Computed values

A gadolinium-for-silicon substitution in 3C-SiC (F-43m) (1E20 defects/cc, defect charge -1, free-carrier scattering off) was studied in r²SCAN + T-matrix and Boltzmann transport (remark: this method missed its lab check on dopants that give free carriers), where its κ_lat at room temperature with the defects modeled as pure mass disorder equals 188 W m⁻¹ K⁻¹.